formula, symmetry, functional, remark, enthalpy of mixing ΔH_mix from the P2/m end members SnPtS2Te2 and SnPtS2Se2 [meV/atom]
SnPtS2TeSe, #12, r2SCAN+rVV10, doubtful: it includes the strain energy of another functional's geometry, -0.474